Calculated properties

We ran optB88-vdW//rev-vdW-DF2 on the reaction NH3* + F* → NH2* + HF* on Ir(211) precovered with 12.8 F per nm² (1.09 nm² cell) (remark: not checked against measurements; the layer rearranges into a higher form than its reference, and a lower one may exist; an adsorbed state may be short-lived) and found that its ΔE_r (each adsorbed species calculated separately) is 0.59 eV.
When the reaction Ru(PF3)5(g) + 15/2 CH3OH(g) → Ru(s) + 15/2 CO(g) + 5 PH3(g) + 15 HF(g) is calculated with optB88-vdW//rev-vdW-DF2 (remark: this method missed its lab check, putting depositions too far uphill), the Gibbs free energy of reaction at 400 °C and 1 bar partial pressure of each gas is -0.06 eV.
When the Pt(001)/P4mm-BaTiO3(001)/Pt(001) junction in short circuit (17 cation planes thick, ending in TiO2, fcc Pt strained to fit the film, abrupt single-domain model, with Hf in place of all the outermost cations at its top interface, polarized toward the top interface, reached by spontaneous reversal from the opposite polarity, planes counted from the interface that the polarization points away from) is calculated with r2SCAN+rVV10 (remark: not checked against measurements), the Fermi-level density of states of cation layer 1 is 0.12 per eV per cation, the Fermi-level density of states of cation layer 2 is 0.0083 per eV per cation, the Fermi-level density of states of cation layer 3 is 0.0079 per eV per cation, the Fermi-level density of states of cation layer 4 is 0.00018 per eV per cation, the Fermi-level density of states of cation layer 5 is 0.00033 per eV per cation and the Fermi-level density of states of cation layer 6 is 4.9e-06 per eV per cation.
We ran r2SCAN+rVV10//rev-vdW-DF2 on CH3CHCH* → CH3CCH* + H* on the Al-terminated Ni2Al3(10-11) surface (remark: the same calculation in rev-vdW-DF2 missed its lab check) and found that its barrier height from the adsorbed reactant to the transition state is 0.48 eV.
When the reaction Ge-H* + AlCl3 → Ge-Cl* + AlHCl2 (ligand's swap with surface hydrogen) on Ge(100)-(2×1):H, one H per surface dimer atom (periodic surface cell, 1.28 nm²) is calculated with transition-state theory on RPBE//r2SCAN+rVV10 (remark: not checked against measurements), the log rate (base 10, s⁻¹ per free site) with the gas at 1 Torr as the initial state, at 100 °C is -9.3, the log rate (base 10, s⁻¹ per free site) with the gas at 1 Torr as the initial state, at 200 °C is -7.0, the log rate (base 10, s⁻¹ per free site) with the gas at 1 Torr as the initial state, at 300 °C is -5.5 and the log rate (base 10, s⁻¹ per free site) with the gas at 1 Torr as the initial state, at 400 °C is -4.5.
We ran LDA on Al/W co-doped tetragonal HfO2 (P42/nmc) with 12.5% Al and 6.25% W on the cation sites (zero pressure, one Hf26Al4W2O64 SQS) (remark: not checked against measurements; the tetragonal cell is distorted, and is tetragonal only on average) and found that its minimum pseudocubic lattice parameter is 4.968 Å, its pseudocubic lattice parameter b_pc, with a_pc ≤ b_pc ≤ c_pc is 4.984 Å and its long-axis lattice parameter of the pseudocubic cell is 5.128 Å.
We ran r2SCAN on r2SCAN+rVV10 geometries on the reaction Hf-O + NH3 → Hf-NH2 + H-O of one molecule with one Hf-O bond in glassy Hf2Si2O5N2 (one bond chosen for product stability, 1.96 Å long, coordination 6 O at the attacked Hf and 2 Hf at the leaving O, angle at that O 147°) (remark: barely checked against measurements; a learned potential made the glass; other bonds change too; probably about 0.2 eV too low, to judge by coupled cluster on molecules; the search is unsure in glasses with a metal; the attacked bond doesn't fully break) and found that its TS energy (relative to the isolated molecule and bare glass) is 0.19 eV.
When an O atom (in CHO2; bonded to C; accepting 2 H bonds from O) of reacted HCOOH (split into CHO2 (on Zn) and H (on O)) on hydroxylated wurtzite ZnO(10-10) (OH_t 3.0 nm⁻², OH_br 3.0 nm⁻², H2O 3.0 nm⁻²) (0.75 nm⁻² coverage) is calculated with HSE06 ΔSCF on r2SCAN+rVV10 geometries (remark: other products may be lower), the O 1s core-level binding energy (CLBE, from the surface's pre-adsorption vacuum level, aligned to one measured peak) is 536.64 eV and the binding energy offset of the oxygen 1s photoemission peak from the substrate's own peak is 1.68 eV.
We ran transition-state theory with Eckart tunneling on PBE0-D3(BJ)//ωB97X-D3(BJ) on the Ta((CH3)3CN)(N(CH3)2)3 + SiH4 → Ta((CH3)3CNH)(N(CH3)2)3(SiH3) addition channel in the gas phase (remark: not checked against measurements; may be far slower at low pressure) and found that its log10 of the high-pressure-limit rate constant (cm³ molecule⁻¹ s⁻¹) at 100 °C is -26.4, its log10 of the high-pressure-limit rate constant (cm³ molecule⁻¹ s⁻¹) at 200 °C is -23.7, its log10 of the high-pressure-limit rate constant (cm³ molecule⁻¹ s⁻¹) at 300 °C is -21.9 and its log10 of the high-pressure-limit rate constant (cm³ molecule⁻¹ s⁻¹) at 400 °C is -20.5.
We ran PBE0-D3(BJ)//ωB97X-D3(BJ) on the gas-phase dissociative electron attachment e⁻ + NbCl4(OSiMe3) → NbCl4 + OSiMe3⁻ (remark: not checked against measurements) and found that its thermodynamic threshold energy at 0 K is 1.23 eV.
When a zinc atom occupying a lanthanum lattice site in hexagonal lanthanum(III) oxide in P-3m1 (charge +2, spin 3/2, about C3v symmetry, nucleus: La with 7 O at 2.34 to 2.76 Å, 2.75 Å from the atom with the most spin, mean of 3 alike) is calculated with DD-PBE0 on HSE06 geometries (remark: a lower, rearranged state exists; the ground state is unsure), the Voronoi spin population of the atom is -0.010 electrons.
When polar orthorhombic (Pca21) ZrO2 with Sc on 12.5% of the cation sites and compensating vacancies on 3.12% of the O sites (Zr28Sc4O62 SQS (one configuration), (111) film strained biaxially by 0%, collective polarization reversal, anions crossing the cation planes, Pbcm-mediated) is calculated with r²SCAN (remark: not checked against measurements; the polar phase is strongly distorted), the switching barrier E_b is 172.6 meV per formula unit, the energy difference between the reversed and initial states at fixed dopant positions is 12.4 meV per formula unit and the P_s along c (ΔP/2) is 75.1 μC cm⁻².
When MoOF4* → MoF4* + O* on Mo(110) precovered with 10.7 CO/nm² (cell cross-section 1.12 nm^2) is calculated with harmonic transition-state theory on rev-vdW-DF2 (remark: this method missed its lab check on clean surfaces' barriers; the barrier may be far too high, as the path may not begin at the reactant's lowest pose; the saddle has no imaginary mode on a rigid slab; any barrier to entering the layer is left out; may be too fast, as any rise to the separated fragments isn't counted), the log10 of the unblocked reaction probability per gas-surface encounter at 300 °C (no blocking by the layer) is -3.2.
We ran LAK on r2SCAN geometries on a Ga atom (bonded to 5 O at 1.91 to 1.97 Å) in amorphous In-Ga-Zn oxide (In:Ga:Zn = 3:1:1) (defect-free, quenched sample 8) (remark: such values missed their lab check; a learned potential made the glass) and found that its ⁷¹Ga quadrupolar coupling constant C_Q is 19.6 MHz.
We ran r²SCAN on a complex of an oxygen atom occupying a nitrogen lattice site and the hydrogen interstitial in cubic boron nitride (charge 0, C3v symmetry, atom: the defect's O, with 3 B as neighbours) and found that its highest single-atom vibrational wavenumber with all other atoms frozen is 694 cm-1, its single-atom vibrational frequency along the axis of intermediate stiffness with all other atoms frozen is 684 cm-1 and its ν̃_E (softest axis, all other atoms fixed) is 597 cm-1.
When S on O's site in HfZrO4 in Pc (polar orthorhombic phase, Hf and Zr in alternate (001) planes, charge -1, at a 3-fold site of O, C1 symmetry) is calculated with PBEsol at r2SCAN's lattice, the average distance between the defect S atom and 2 neighboring Zr atoms is 2.392 Å.
We ran PBEsol on r2SCAN geometries on platinum interstitial migration in TiB2 (titanium diboride) in P6/mmm (remark: not checked against measurements) and found that its migration barrier within the (001) plane is 2.37 eV, its E_m (3D) is 3.20 eV, its relative energy of the true interstitial configuration, referenced to the most stable configuration with the atom on a host site is 1.90 eV and its interstitial migration energy E_m along a path that never takes a substitutional site is 0.47 eV.
We ran LAK on r2SCAN geometries on a Zn atom (bonded to 4 O at 1.90 to 2.03 Å) in In-Ga-Zn oxide (amorphous, 10:1:1 metal atomic ratio) (pristine, quenched model 7) (remark: such values missed their lab check; a learned potential made the glass) and found that its zinc-67 quadrupolar coupling C_Q is 14.0 MHz.
We ran ωB97X-D3(BJ) on the gas-phase ligand-exchange reaction HfH2(CH3O)2 + AlH3 → HfH3(CH3O) + AlH2(CH3O) and found that its ΔS‡(298 K, 1 bar) relative to separated reactants on the singlet surface is -174.3 J/(mol K) and its ZPE correction to the singlet barrier height measured from the isolated reactants is 15.0 kJ mol⁻¹.
We ran HSE06 on r2SCAN geometries on a Ga atom (bonded to 4 O; 3.28 Å from the defect) at interstitial H (charge -1; as H on metal; nearest metals Ga at 1.6 Å, Zn at 1.8 Å, Ga at 2.8 Å, Ga at 2.9 Å and Ga at 3.0 Å) in In-Ga-Zn oxide (amorphous, 1:4:1 metal atomic ratio) (remark: such values missed their lab check; a learned potential made the glass; usually not the lowest form at this charge) and found that its ⁷¹Ga quadrupolar coupling constant C_Q is 19.6 MHz.
We ran RPBE ΔSCF on r2SCAN+rVV10 geometries on a Si atom (bonded to 2 N and 2 C) of intact adsorbed SiMe2(NMe2)2 on bare Pt(111) (coverage 0.94 per nm²) (remark: its lab check passed, but had no case like this) and found that its Si 2p3/2 core-level binding energy relative to E_F (calibrated against one experimental peak) is 101.57 eV.
We ran HSE06 on a gallium atom occupying a titanium lattice site in ordered PbZr0.5Ti0.5O3 in R3m (remark: a further charge may be stable; not checked against measurements) and found that its lowest stable charge state is -1 e.
We ran PBEsol ΔSCF on r2SCAN+rVV10 geometries on a C atom (in C3NiO3; bonded to O and Ni; one of 3 alike) of the adsorbed product of the step Ni(CO)4 → Ni(CO)3* + CO on hydroxylated α-Al2O3(0001), with 15.3 bridging OH per nm² (coverage 0.73 per nm²) (remark: not checked against measurements; the product may have lower forms; less sure, as electrons probably drifted into a level that the hole pulls down) and found that its C 1s CLS vs. gaseous Ni(CO)4 (C site bonded to O and Ni) is -2.23 eV.
When splitting of Hf(NH3)Br2* into HfBr2* + NH3* on the mixed hafnium/nitrogen-terminated HfN(100) surface is calculated with optB88-vdW//rev-vdW-DF2 (remark: the same calculation in rev-vdW-DF2 missed its lab check), the barrier height from the adsorbed reactant to the transition state is 0.74 eV.